Compound  Theory  Remark  Result
Hf (10-11) (P6₃/mmc) on top of SrGa₄O₇ (110) (C2/c), coincidence cell 3  r2SCAN+rVV10  this method failed a lab check: work of separation  work of separation 2.82 J/m²
BaF₂ (110) (Fm-3m) on top of ScAlO₃ (001) (Pnma)  r2SCAN+rVV10  -  work of separation 0.886 J/m²; shortest distance across 1.98 Å; interface dipole -2.88 eV
Im-3m Ta(110) on P42/mnm SnO2(100)  r2SCAN+rVV10  this method failed a lab check: work of separation  work of separation 4.76 J/m²
PdCoO₂ (01-15) (R-3m) on top of Ru (0001) (P6₃/mmc)  r2SCAN+rVV10  -  work of separation 3.07 J/m²; shortest distance across 2.16 Å; contact potential -0.946 eV